Compound, Symmetry, Method, Upper limit on the depth of the polar energy well [meV per atom], Energy of the nonpolar reference structure relative to the polar phase [meV per atom]
monoclinic Ag2TeO5, "Cc, #9", DFT-r2SCAN, 29.8, 29.8
orthorhombic AuF4, "Fdd2, #43", DFT-r2SCAN, 22.1, 22.1
Ca2AgSbS4, Fmm2, DFT-r2SCAN, 29.9, 29.9
rhombohedral ordered GeTe0.875Se0.125, "R3m, #160", r2SCAN+rVV10, 22.9, 22.9
trigonal CaAlSiH, "P3m1, #156", DFT-r2SCAN, 46.5, 46.5
rhombohedral GeTe, -, r2SCAN+rVV10, 25.3, 25.3
tetragonal ordered SnTe0.2Se0.8, "I4, #79", r2SCAN+rVV10, 4.5, 4.5
monoclinic Bi5CuS8, "C2, #5", DFT-r2SCAN, 11.5, 11.5
Sn4GeTe5, I4, r2SCAN+rVV10, 5.3, 5.3
Sn3GeTe4, R3m, r2SCAN+rVV10, 19.0, 19.0
orthorhombic SrCaMgBi2, "Cmc21, #36", r2SCAN+rVV10, 34.5, 34.5
Sr2ZnSb2, Cmc21, r2SCAN+rVV10, 46.3, 46.3
orthorhombic Ba2Sb2S5, "Ima2, #46", r2SCAN+rVV10, -40.6, 66.5